Computed values

PbZnS<sub>2</sub> (R-3m); PET-MAD-S 1.6 (machine-learned potential); volume: 21.0 Å³ per atom
ordered Mg<sub>0.75</sub>Zn<sub>0.25</sub>Se (Cmmm); SevenNet-0 (machine-learned potential); shear modulus (Hill average): 28.23 GPa; Young's modulus (Hill average): 74.37 GPa; Poisson's ratio (Hill average): 0.317; longitudinal speed of sound in a polycrystal: 4.803 km/s; transverse speed of sound in a polycrystal: 2.485 km/s; elastic Debye temperature: 302.0 K
alpha-quartz silica (P3<sub>2</sub>21); r2SCAN+D4 (remark: doubtful); hole mass (harmonic mean over directions): 3.196 m_e
ZrSi5N8 (Pm); PBE; energy of formation: -0.99 eV per atom